Calculated properties

Within r²SCAN, CeNF (P4/nmm) is found to have a rms displacement at 298 K (Ce, c) of 0.061 Å, a rms displacement at 298 K (Ce, perpendicular to c) of 0.063 Å, a rms displacement at 298 K (N, c) of 0.085 Å, a rms displacement at 298 K (N, perpendicular to c) of 0.074 Å, a rms displacement at 298 K (F, c) of 0.093 Å and a rms displacement at 298 K (F, perpendicular to c) of 0.107 Å.

La$_{2}$TeO$_{6}$ (P2$_{1}$2$_{1}$2$_{1}$) was studied in r²SCAN, where its rms displacement at 298 K (La, a) equals 0.072 Å, its rms displacement at 298 K (La, b) equals 0.073 Å, its rms displacement at 298 K (La, c) equals 0.072 Å, its rms displacement at 298 K (Te, a) equals 0.060 Å, its rms displacement at 298 K (Te, b) equals 0.064 Å and its rms displacement at 298 K (Te, c) equals 0.064 Å.

Within r²SCAN, orthorhombic-I ZrO$_{2}$ (Pbca) is found to have a rms displacement at 298 K (Zr, a) of 0.053 Å, a rms displacement at 298 K (Zr, b) of 0.055 Å, a rms displacement at 298 K (Zr, c) of 0.055 Å, a rms displacement at 298 K (O, a) of 0.075 Å, a rms displacement at 298 K (O, b) of 0.074 Å and a rms displacement at 298 K (O, c) of 0.069 Å.

Within r²SCAN, YCuS2 (Pnma) is found to have a rms displacement at 298 K (Y, a) of 0.090 Å, a rms displacement at 298 K (Y, b) of 0.087 Å, a rms displacement at 298 K (Y, c) of 0.096 Å, a rms displacement at 298 K (Cu, a) of 0.134 Å, a rms displacement at 298 K (Cu, b) of 0.145 Å and a rms displacement at 298 K (Cu, c) of 0.119 Å.

Within r²SCAN+rVV10, K$_{4}$Re$_{2}$OCl$_{10}$ (I4/mmm) is found to have a rms displacement at 298 K (K, c) of 0.163 Å, a rms displacement at 298 K (K, perpendicular to c) of 0.190 Å, a rms displacement at 298 K (Re, c) of 0.099 Å, a rms displacement at 298 K (Re, perpendicular to c) of 0.116 Å, a rms displacement at 298 K (O, c) of 0.100 Å and a rms displacement at 298 K (O, perpendicular to c) of 0.131 Å.

Within r²SCAN+rVV10, Rb$_{2}$CoSe$_{2}$ (Ibam) is found to have a rms displacement at 298 K (Rb, a) of 0.156 Å, a rms displacement at 298 K (Rb, b) of 0.161 Å, a rms displacement at 298 K (Rb, c) of 0.152 Å, a rms displacement at 298 K (Co, a) of 0.129 Å, a rms displacement at 298 K (Co, b) of 0.136 Å and a rms displacement at 298 K (Co, c) of 0.123 Å.

alpha-Sr3(PO4)2 (R-3m) was studied in r²SCAN, where its rms displacement at 298 K (Sr, c) equals 0.074 Å, its rms displacement at 298 K (Sr, perpendicular to c) equals 0.100 Å, its rms displacement at 298 K (P, c) equals 0.067 Å, its rms displacement at 298 K (P, perpendicular to c) equals 0.071 Å, its rms displacement at 298 K (O, c) equals 0.091 Å and its rms displacement at 298 K (O, perpendicular to c) equals 0.105 Å.

TaOI$_{2}$ (C2/m) was studied in r²SCAN+rVV10, where its rms displacement at 298 K (I, a) equals 0.105 Å, its rms displacement at 298 K (I, b) equals 0.108 Å and its rms displacement at 298 K (I, c) equals 0.095 Å.

Rb$_{3}$Ru$_{2}$Cl$_{9}$ (P6$_{3}$/mmc) was studied in r²SCAN+rVV10, where its rms displacement at 298 K (Rb, c) equals 0.153 Å, its rms displacement at 298 K (Rb, perpendicular to c) equals 0.162 Å, its rms displacement at 298 K (Ru, c) equals 0.113 Å, its rms displacement at 298 K (Ru, perpendicular to c) equals 0.109 Å, its rms displacement at 298 K (Cl, c) equals 0.141 Å and its rms displacement at 298 K (Cl, perpendicular to c) equals 0.143 Å.

Within r²SCAN+rVV10, Sr$_{3}$Bi$_{2}$Te$_{2}$S$_{4}$ (R$\bar{3}$m) is found to have a rms displacement at 298 K (Sr, c) of 0.100 Å, a rms displacement at 298 K (Sr, perpendicular to c) of 0.091 Å, a rms displacement at 298 K (Bi, c) of 0.132 Å, a rms displacement at 298 K (Bi, perpendicular to c) of 0.111 Å, a rms displacement at 298 K (Te, c) of 0.116 Å and a rms displacement at 298 K (Te, perpendicular to c) of 0.105 Å.

Ag$_{2}$SnF$_{7}$ (C2/c) was studied in r²SCAN, where its rms displacement at 298 K (Ag, a) equals 0.105 Å, its rms displacement at 298 K (Ag, b) equals 0.095 Å, its rms displacement at 298 K (Ag, c) equals 0.155 Å, its rms displacement at 298 K (Sn, a) equals 0.090 Å, its rms displacement at 298 K (Sn, b) equals 0.091 Å and its rms displacement at 298 K (Sn, c) equals 0.113 Å.

Ca$_{2}$Ge (Pnma) was studied in r²SCAN, where its rms displacement at 298 K (Ca, a) equals 0.121 Å, its rms displacement at 298 K (Ca, b) equals 0.119 Å, its rms displacement at 298 K (Ca, c) equals 0.113 Å, its rms displacement at 298 K (Ge, a) equals 0.114 Å, its rms displacement at 298 K (Ge, b) equals 0.103 Å and its rms displacement at 298 K (Ge, c) equals 0.102 Å.

CaCO3 (P321) was studied in r²SCAN, where its rms displacement at 298 K (Ca, c) equals 0.100 Å, its rms displacement at 298 K (Ca, perpendicular to c) equals 0.103 Å, its rms displacement at 298 K (C, c) equals 0.111 Å, its rms displacement at 298 K (C, perpendicular to c) equals 0.096 Å, its rms displacement at 298 K (O, c) equals 0.153 Å and its rms displacement at 298 K (O, perpendicular to c) equals 0.129 Å.

Within r²SCAN, La$_{2}$InGaO$_{6}$ (P2$_{1}$/c) is found to have a rms displacement at 298 K (Ga, a) of 0.062 Å, a rms displacement at 298 K (Ga, b) of 0.063 Å, a rms displacement at 298 K (Ga, c) of 0.061 Å, a rms displacement at 298 K (O, a) of 0.083 Å, a rms displacement at 298 K (O, b) of 0.086 Å and a rms displacement at 298 K (O, c) of 0.084 Å.

Within r²SCAN+rVV10, caoxite (CaC$_{2}$O$_{4}$·3H$_{2}$O) is found to have a rms displacement at 298 K (C, a) of 0.123 Å, a rms displacement at 298 K (C, b) of 0.110 Å, a rms displacement at 298 K (C, c) of 0.105 Å, a rms displacement at 298 K (O, a) of 0.161 Å, a rms displacement at 298 K (O, b) of 0.138 Å and a rms displacement at 298 K (O, c) of 0.132 Å.

Gd$_{4}$Si$_{3}$S$_{12}$ (R3c) was studied in r²SCAN, where its rms displacement at 298 K (Gd, c) equals 0.110 Å, its rms displacement at 298 K (Gd, perpendicular to c) equals 0.115 Å, its rms displacement at 298 K (Si, c) equals 0.089 Å, its rms displacement at 298 K (Si, perpendicular to c) equals 0.090 Å, its rms displacement at 298 K (S, c) equals 0.102 Å and its rms displacement at 298 K (S, perpendicular to c) equals 0.108 Å.